## A-type Sc2O3
r2SCAN results
magnetic moment: 0.00 μ_B/atom

## Al4MgBa2Si (space group #59)
PBE results
magnetic moment: 0.00 μ_B/atom

## CuZrAs2 (space group #129)
r2SCAN results
magnetic moment: 0.00 μ_B/atom

## Cd5Ti4N3 (space group #194)
r2SCAN results
magnetic moment: 0.00 μ_B/atom

## ErLiS2 (space group #166)
r2SCAN results
remark: 4f moments left out
magnetic moment: 0.00 μ_B/atom

## InZnCdCu3 (space group #51)
r2SCAN results
magnetic moment: 0.00 μ_B/atom

## ZrHoN2 (space group #166)
r2SCAN results
remark: 4f moments left out
magnetic moment: 0.00 μ_B/atom

## B2 YCd (space group Pm-3m)
PBE results
magnetic moment: 0.00 μ_B/atom